bond-breaking step that turns adsorbed Ti(NH$_{3}$)Br$_{3}$ into adsorbed Ti(NH$_{3}$)Br$_{2}$ plus bromine adatom on N/Ti-terminated TiN(100) by harmonic transition-state theory on r2SCAN+rVV10//rev-vdW-DF2 (remark: the same calculation in rev-vdW-DF2 missed its lab check on barriers) -> log10(k$_{f}$/s⁻¹) at 200 °C 4.1, log10(k$_{f}$/s⁻¹) at 300 °C 5.8, log10(k$_{f}$/s⁻¹) at 400 °C 6.9, log10 of the reverse rate constant in s⁻¹ at 300 °C, per site at unit coverages 11.3